Calculated properties

Within r2SCAN meta-GGA, a Ga atom (bonded to 4 O; 3.65 Å from the defect) at interstitial H (charge +1; as a hydroxyl; nearest metals Ga at 2.3 Å, Zn at 2.5 Å, Zn at 2.7 Å, In at 2.8 Å and In at 3.5 Å) in amorphous InGaZnO4 (cooled at 270 K/ps) (remark: not checked against measurements; a learned potential made the glass; includes a lasting rearrangement of the glass; without the cell's charged background, about 0.2 eV higher per unit of positive charge; with the core hole its sign may differ) is found to have an initial-state gallium 1s core-electron binding energy minus its mean value in the film without defects of -0.08 eV and a change in the atom's initial-state Ga 1s binding energy on introducing the defect of -0.05 eV.